Computed values

crystal; case; theory; remark; local s spin magnetization inside the PAW sphere [electrons]; α minus β p-electron population in the atom's PAW sphere [electrons]; d-orbital spin population in the atom's PAW sphere [electrons]
amorphous InGaZnO4 (a-InGaZnO4); "In atom (neighbours O at 2.15, 2.17, 2.27 and 2.37 Å; nearest metal Zn at 2.95 Å; 2.23 Å from the defect) with the most spin in its sphere at an O vacancy holding one H (charge 0; as H on metal; the missing O was bonded to 2 In, 1 Ga and 1 Zn; nearest metals Ga at 2.1 Å, In at 2.2 Å, Zn at 2.3 Å, In at 2.3 Å and Zn at 3.3 Å)"; HSE06 on r2SCAN geometries; "a learned potential made the glass; the structure isn't a minimum in HSE06; it may ionize in a larger cell; this form is never the stable one in HSE06"; 0.244; 0.077; 0.002